Simulation summary

At the HSE06 level, Se substituting for N (SeN) in hexagonal BN shows a distance from the Se atom to its nearest neighbour, B (charge +1) of 1.90 Å, a displacement of the Se atom from the lattice site (charge +1) of 0.97 Å, a distance from the Se atom to its nearest neighbour, B (charge 0) of 1.94 Å, a displacement of the Se atom from the lattice site (charge 0) of 1.14 Å, a distance from the Se atom to its nearest neighbour, B (charge -1) of 2.00 Å and a displacement of the Se atom from the lattice site (charge -1) of 1.28 Å.